anisotropic Eliashberg theory in r2SCAN predicts that Zr4NbN4 in I4/m has a superconducting temperature by anisotropic Eliashberg theory in r2SCAN, with any correction for spin-orbit coupling of 2.1 K.

r²SCAN gives LaTh3N4 in No. 65 a bulk modulus of 170 GPa.

r2SCAN with the coupling to phonons gives digallium monosulfide in No. 164 a Sommerfeld coefficient γ in r2SCAN, with any correction for spin-orbit coupling of 3.74 mJ/(mol K²).

a model fitted to full electron-phonon transport (PBEsol, on bands fitted to HSE06's) gives Ca4ZnO5 in No. 79 a best power factor with electrons, as a mean over directions, by a model fitted to full matrix elements of 2.1 μW/(cm K²).